gas-phase oxidative addition WCp2 + HI → WHCp2I / ωB97X-D3(BJ) / Hirshfeld charge on the W in the first reactant: 0.20 e / I-H distance (reacting bond in the second reactant): 1.61 Å / I-H Mayer bond order (reacting bond in the second reactant): 0.99 / Hirshfeld charge on the I in the second reactant: -0.06 e